Computed values

crystal, space group, system, functional, remark, result
Al3V, I4/mmm, "interstitial O next to a vacancy of Al, vacancy on the 2b Al site, D022 structure", r2SCAN, not checked against measurements; it's magnetic in only some functionals, "relative formation energy of O (most stable site = 0) under extreme Al-rich conditions, at which a native defect forms at no energy cost 3.23 eV; relative formation energy of O (most stable site = 0) under extreme V-rich conditions, at which a native defect forms at no energy cost 0.68 eV; E_f − E_f,min for O sites at mid-range chemical potentials 1.62 eV"
intermetallic AuAl2, "Fm-3m, cubic", O(i)–V(Al) center, r2SCAN, "not checked against measurements; a lower pair with a displaced host atom isn't counted; a host atom left its site as it relaxed; only metastable, as the same atoms are lower as a pair", "relative formation energy of O (most stable site = 0) under extreme Au-rich conditions, at which a native defect forms at no energy cost 1.21 eV; relative formation energy of O (most stable site = 0) under extreme Al-rich conditions, at which a native defect forms at no energy cost 2.80 eV; E_f − E_f,min for O sites at mid-range chemical potentials 1.68 eV"
intermetallic Al2La, "Fd-3m, cubic", O(i)–V(La) center, PBEsol, not checked against measurements, "relative formation energy of O (most stable site = 0) under extreme Al-rich conditions, at which a native defect forms at no energy cost 0.29 eV; relative formation energy of O (most stable site = 0) under extreme La-rich conditions, at which a native defect forms at no energy cost 2.68 eV; E_f − E_f,min for O sites at mid-range chemical potentials 1.49 eV"